crystal, symmetry, system, theory, remark, principal ⁶⁹Ga hyperfine value (smallest in size) [MHz], principal ⁶⁹Ga hyperfine value (middle in size) [MHz], principal ⁶⁹Ga hyperfine value (largest in size) [MHz]
wurtzite GaN, P63mc, "vacancy of Ga next to a vacancy of N, charge -1, spin 1/2, about C1 symmetry, nucleus: Ga with 4 N at 1.92 to 1.96 Å, 1.92 Å from the atom with the most spin, the lower in isotropic coupling's size of 2 such", HSE, the isotropic part lacks core polarization, -99.3, -102, -102
β-Ga2O3, C2/m, "F on O's site next to a vacancy of Ga, charge +1, spin 3/2, on the Ga site with 4 O at a mean 1.84 Å and the O site with 3 Ga at a mean 1.91 Å, about Cs symmetry, nucleus: Ga with 6 O at 1.91 to 2.12 Å, 4.51 Å from the atom with the most spin", HSE, the ground state is unsure; the isotropic part lacks core polarization, -26.2, -27.3, -27.7